Simulation summary

r2SCAN+rVV10 gives β-phase Si3N4(0001) with 6.0 OH and 6.0 NH per square nanometre and HF adsorbed on it (adsorbed without dissociation, 0.67/nm²) (remark: the surface is metastable, as it has a lower form) an adsorbate net charge from Bader analysis of -0.04 e and an adsorption-induced vacuum level shift of 0.11 eV. rev-vdW-DF2 gives CHCN adsorbed on Cu(111) a q_ads (Bader) of -0.85 e, a ΔWF on adsorption, 0.9 nm² per adsorbate of -0.15 eV and a top harmonic vibrational frequency of the adsorbed species of 3052 cm^-1.